- α-cristobalite SiO2(101) with 4.9 single silanols per nm², band of the O-H stretch of weakly hydrogen-bonded OH bonded to Si (one mode per cell) at the reacting site after the step O-H* + SiMe3(NC4H8) → O-SiMe2(NC4H8)* + CH4, 1.6 nm² cell: PBEsol (remark: not checked against measurements; the product may have lower forms) I_IR per cell (E ⊥ surface) 4.1 km/mol
- w-AlN, Hf_{Al}–S_{N} pair, charge 0, spin 1, about C3v symmetry, nucleus: N with 4 Al at 1.93 to 1.96 Å and 1 Hf at 2.45 Å, 2.45 Å from the atom with the most spin: PBEsol on HSE06 geometries ¹⁴N Fermi contact hyperfine constant -1.15 MHz, ¹⁴N dipolar HFCC A_dip (A∥ = A_iso + 2A_dip) -0.49 MHz, e²Qq/h (¹⁴N) 0.50 MHz, net spin within the atom's Voronoi cell 0.061 electrons
- clean CoSi2(111) (Si-Co-Si trilayer at the surface) after uptake of 16.4 N/nm², periodic surface cell, 1.10 nm² in area: rev-vdW-DF2//r2SCAN+rVV10 (remark: a rebuilt layer, which a real surface needn't reach; r2SCAN+rVV10's magnetism here may be an artefact) work function (WF) 4.80 eV, change in work function from the unmodified surface -0.50 eV
- diamond cubic Si, Au_{Si}–S_{Si} pair, charge 0, spin 1/2, about Cs symmetry, nucleus: Si with 4 Si at 2.32 to 2.36 Å, 3.83 Å from the atom with the most spin, mean of 2 alike: DD-PBE0 on HSE06 geometries net spin within the atom's Voronoi cell 0.018 electrons
- NbCl5 adsorbate on Si-terminated NbSi2(10-12) bearing 7.8 Cl atoms nm⁻², slab area 1.53 × 10⁻¹⁴ cm² per cell: r2SCAN+rVV10//rev-vdW-DF2 (remark: the same calculation in rev-vdW-DF2 missed its lab check on clean surfaces; the surface itself rearranges; the layer has a lower arrangement that the search missed) ΔE_ads (negative for stable adsorption) -0.48 eV
- GeH4 adsorbed on hydroxylated β-Ga2O3(010) with 5.8 terminal OH and 5.8 bridging OH per nm², 0.73 intact molecules per nm²: r2SCAN+rVV10 shortest nonbonded distance from H of the adsorbed species to Ga of the substrate surface 2.47 angstrom, maximum change in Ge–H bond length upon adsorption 0.012 angstrom
- gas-phase oxidative addition Ir(EtCp) + Cl2 → Ir(EtCp)Cl2: ωB97X-D3(BJ) Hirshfeld charge of Ir in the first reactant 0.04 e, chlorine-chlorine internuclear separation in the reacting bond of the second reactant 1.98 angstrom, bond order (Mayer) of the second reactant's Cl-Cl bond involved in the reaction 1.10, partial atomic charge (Hirshfeld) on the reacting chlorine of the second reactant 0 e
- ordered Sc0.125Al0.875N (Cm), Li_{Sc}, ordered phase of the alloy: r2SCAN with HSE06 band edges + a polaron self-interaction correction zero-phonon line for electron capture in charge state -1 3.05 eV, lattice relaxation energy for electron capture by the -1 charge state 0.76 eV, mean phonon energy E_ph for capture of an electron by the -1 charge state 75 meV, lower bound on the electron–phonon coupling strength (Huang–Rhys S) for electron capture at defect charge -1 10.1, classical electron capture barrier for charge state -1 1.71 eV, 300 K emission peak width (FWHM) for capture of a CBM electron by the -1 charge state 0.60 eV
- alpha-quartz GeO2, Hf_{Ge}–P_{Ge} pair, charge 0, spin 1/2, about C1 symmetry, nucleus: O with 2 Ge at 1.73 to 1.77 Å, 1.77 Å from the atom with the most spin: HSE06 (remark: this charge is never the stable one) oxygen-17 hyperfine interaction tensor eigenvalue closest to zero -93.0 MHz, ¹⁷O HFC principal value A_ii (second largest in magnitude) -93.3 MHz, ¹⁷O A-tensor eigenvalue of largest magnitude -131 MHz, A_iso^core(¹⁷O) 7.97 MHz
- amorphous Ga-Zn mixed oxide with a molar Ga-to-Zn ratio of 5:1, H atom (neighbours Ga at 1.57 Å (which has 3 O); nearest O at 2.26 and 2.42 Å) at an O vacancy with one H 2.5 Å away (charge 0; as H on metal; the missing O was bonded to 2 Ga and 1 Zn; the metals nearest to the vacant site are Ga at 1.7 Å, Ga at 1.8 Å, Zn at 2.4 Å, Ga at 2.9 Å and Ga at 3.1 Å): HSE06 on r2SCAN geometries (remark: a learned potential made the glass; this form is never the stable one in HSE06) integrated s spin density within the atom's PAW sphere 0.001 electrons
- alpha-Al2O3 (R-3c), V_{O}–V_{O} pair, net spin moment: 1 μB for charge -1, 0 μB for charge -2: r2SCAN ΔQ in the one-dimensional configuration coordinate diagram (-1/-2) 2.12 amu^½ Å, maximum ionic displacement between the -1 and -2 charge states 0.25 angstrom
- O interstitial in amorphous In-Ga-Zn-O (In:Ga:Zn = 1:1:2), averaged across sites: HSE06 (remark: a learned potential made the glass; not checked against measurements; it may sooner change its charge at some sites; a lower hop is often missed) lowest single-hop barrier (charge -2, the spare oxide ion moves on) 0.90 eV
- 1T-HfSe2 monolayer, free-standing, with adjacent upper-face and lower-face Se vacancies at minimum separation and one Ga atom: rev-vdW-DF2 on r2SCAN+rVV10 geometries (remark: the same calculation in r2SCAN+rVV10 missed its lab check; the empty opening is metastable) −ΔE_ads at the most stable site, relative to the free atom 2.40 eV, energy of the most strongly bound site measured from the adatom state on the pristine sheet -0.15 eV
- 3C-SiC (F-43m), N_{i}, net spin moment: 0 μB for charge +1, 1 μB for charge 0: r2SCAN (remark: the spin is unsure; a lower electronic state was found; this method missed its lab check) E(0/+) - E_VBM 0.71 eV, donor ionization energy (0/+) 1.01 eV
- amorphous indium gallium zinc oxide with an atomic ratio of In:Ga:Zn = 1:2:1, In atom (bonded to 5 O; 3.80 Å from the defect) at an O vacancy holding two H (charge 0; as two H on metals; the missing O was bonded to 2 Ga and 1 Zn; nearest metals Zn at 1.7 Å, Ga at 1.9 Å, Ga at 2.1 Å, Ga at 3.1 Å and Zn at 3.3 Å): r2SCAN (remark: not checked against measurements; a learned potential made the glass; with the core hole its sign may differ) In 1s BE shift (initial state only) vs. mean In BE of the defect-free film 0.15 eV, initial-state ΔBE(In 1s) vs. the same atom without the defect 0.08 eV
- hydroxylated hexagonal La2O3(0001) (10.0 OH/nm²), Ta atom (in C8H20N2OTa; bonded to 2 N and O, and to 2 O of the surface) of the adsorbed product of the step O-Ta(NtBu)(NEt2)2* + H2O → O-Ta(NtBu)(NEt2)(OH)* + HNEt2 (earlier: Ta(NtBu)(NEt2)3 binds at O-H and loses NEt2 as HNEt2), adsorbed at an areal density of 0.83/nm²: HSE06 ΔSCF on r2SCAN+rVV10 geometries (remark: not checked against measurements; one of several forms of this termination; the surface is metastable, as it has a lower form; the product may have lower forms; a little less sure, as it converged slowly; less sure for a transition metal in a compound) core-level Ta 4f7/2 binding-energy shift (relative to Ta bonded to 4 N in gaseous Ta(NtBu)(NEt2)3) -0.74 eV